Computed values

Task: estimate the DFT-r2SCAN result for SrGa2 [P6/mmm] (+4.5% uniaxial strain along [1-100]) (remark: doubtful).
Answer: total energy per atom referenced to zero strain 17.51 meV atom⁻¹

Task: estimate the MACE-MPA-0 (machine-learned potential) result for Al3NiNb2 [P63/mmc] (-1.2% (10-10) biaxial strain).
Answer: total energy per atom referenced to zero strain 4.711 meV atom⁻¹ and average of the two in-plane principal stresses (tension taken as positive) -4.270 GPa

Q: What does MACE-MPA-0 (machine-learned potential) give for Co2AlSi2 [P-3m1] (-2% biaxial strain in the (0001) plane)?
A: The total energy per atom referenced to zero strain is 10.75 meV atom⁻¹ and the average of the two in-plane principal stresses (tension taken as positive) is -7.033 GPa.

Q: What does MACE-MPA-0 (machine-learned potential) give for defect chalcopyrite Ga2MnSe4 (+1% uniaxial deformation along [001], cell otherwise fixed)?
A: The total energy per atom referenced to zero strain is 0.441 meV atom⁻¹ and the σ (uniaxial, tension positive) is 0.549 GPa.

Task: estimate the DFT-PBEsol result for Al2Ga3AsNP3 [C2221] ((001) in-plane biaxial strain of +1.5%, no out-of-plane cell relaxation).
Answer: total energy per atom referenced to zero strain 5.195 meV atom⁻¹ and average of the two in-plane principal stresses (tension taken as positive) 2.986 GPa

Q: What does PET-OMAD-S (machine-learned potential) give for L12 Cu3Pd (+2% uniaxial deformation along [001], cell otherwise fixed)?
A: The total energy per atom referenced to zero strain is 3.110 meV atom⁻¹ and the σ (uniaxial, tension positive) is 4.030 GPa.

Q: What does DFT-r2SCAN give for PbK2Cl4 [C2/m] (+0.8% (001) biaxial strain)?
A: The total energy per atom referenced to zero strain is 0.178 meV atom⁻¹ and the average of the two in-plane principal stresses (tension taken as positive) is 0.220 GPa.

Q: What does SevenNet-l3i5 (machine-learned potential) give for CuAgGeS3 [Cm] (-2.25% biaxial strain in the (001) plane, other dimensions held)?
A: The total energy per atom referenced to zero strain is 9.170 meV atom⁻¹ and the average of the two in-plane principal stresses (tension taken as positive) is -3.317 GPa.

Task: estimate the GFN1-xTB (tight binding) result for Ag8Au [I4/mmm] (+1% (001) biaxial strain).
Answer: total energy per atom referenced to zero strain 0.591 meV atom⁻¹ and average of the two in-plane principal stresses (tension taken as positive) 0.521 GPa

Q: What does DFT-r2SCAN give for SnCd2Pb2S5 [I4mm] ((110) in-plane biaxial strain of +1%, no out-of-plane cell relaxation)?
A: The total energy per atom referenced to zero strain is 1.412 meV atom⁻¹ and the average of the two in-plane principal stresses (tension taken as positive) is 1.053 GPa.

Q: What does PET-MAD-S 1.6 (machine-learned potential) give for SnInCu [F-43m] (uniaxial strain ε = +2% along [100])?
A: The total energy per atom referenced to zero strain is 1.266 meV atom⁻¹ and the σ (uniaxial, tension positive) is 0.986 GPa.

Task: estimate the PET-OMat-S (machine-learned potential) result for Ga2Cd2O5 [R3m] (applied [0001]–[11-20] shear of +5.4%).
Answer: total energy per atom referenced to zero strain 3.096 meV atom⁻¹ and shear stress σ_s 1.297 GPa

Task: estimate the DFT-PBEsol result for CdZnO2 [P3m1] (+1% uniaxial strain along [1-100], other dimensions held).
Answer: total energy per atom referenced to zero strain 0.490 meV atom⁻¹ and σ (uniaxial, tension positive) 1.401 GPa

Q: What does MACE-MPA-0 (machine-learned potential) give for InCs2H5 [P4/mmm] (uniaxial strain ε = -1% along [110])?
A: The total energy per atom referenced to zero strain is 0.115 meV atom⁻¹ and the σ (uniaxial, tension positive) is -0.162 GPa.

Task: estimate the PET-OMat-S (machine-learned potential) result for CuPt3Co3 [Cm] (applied [001]–[010] shear of +4.5%).
Answer: total energy per atom referenced to zero strain 9.028 meV atom⁻¹ and shear stress σ_s 4.807 GPa

Q: What does PET-MAD-S 1.6 (machine-learned potential) give for Bi3In2Sb [P-6m2] (uniaxial strain ε = -3% along [0001])?
A: The total energy per atom referenced to zero strain is 4.129 meV atom⁻¹ and the σ (uniaxial, tension positive) is -1.486 GPa.

Q: What does SG4 give for Pt3O4 [Pm-3n] (-1% uniaxial strain along [001])?
A: The total energy per atom referenced to zero strain is 0.859 meV atom⁻¹ and the σ (uniaxial, tension positive) is -2.061 GPa.

Task: estimate the DFT-r2SCAN result for CdAs2 [I4122] (+0.8% biaxial strain in the (100) plane).
Answer: total energy per atom referenced to zero strain 0.492 meV atom⁻¹ and average of the two in-plane principal stresses (tension taken as positive) 0.449 GPa

Task: estimate the BEEF-vdW result for beta-MoSi2 ((10-10) in-plane biaxial strain of +1.6%, no out-of-plane cell relaxation).
Answer: total energy per atom referenced to zero strain 10.68 meV atom⁻¹ and average of the two in-plane principal stresses (tension taken as positive) 7.893 GPa

Q: What does r²SCAN+D3(BJ) give for Ga4In2Te5Se [Cm] (-1.5% (010) biaxial strain)?
A: The total energy per atom referenced to zero strain is 2.480 meV atom⁻¹ and the average of the two in-plane principal stresses (tension taken as positive) is -0.798 GPa.

Q: What does PET-MAD-S 1.6 (machine-learned potential) give for TiMg2SiN4 [Pmn21] ((001) in-plane biaxial strain of +1.5%, no out-of-plane cell relaxation)?
A: The total energy per atom referenced to zero strain is 5.927 meV atom⁻¹ and the average of the two in-plane principal stresses (tension taken as positive) is 5.338 GPa.

Q: What does MEAM (force field) give for rock salt TiC (uniaxial strain ε = +0.5% along [110])?
A: The total energy per atom referenced to zero strain is 0.298 meV atom⁻¹ and the σ (uniaxial, tension positive) is 1.761 GPa.

Q: What does optPBE-vdW give for Sn3Ge12Pb [P3m1] (+1% uniaxial deformation along [11-20], cell otherwise fixed) (remark: doubtful: the cell's symmetry or starting geometry may have kept it from a lower structure)?
A: The total energy per atom referenced to zero strain is 0.494 meV atom⁻¹ and the σ (uniaxial, tension positive) is 0.741 GPa.

Q: What does PET-OMat-S (machine-learned potential) give for wurtzite CdTe [P63mc] (applied [11-20]–[1-100] shear of +2.4%)?
A: The total energy per atom referenced to zero strain is 0.784 meV atom⁻¹ and the shear stress σ_s is 0.290 GPa.